According to WC, TaTiCrC in P3̄m1 has a density of states within about 0.2 eV of the Fermi energy of 0.926 states/eV per atom.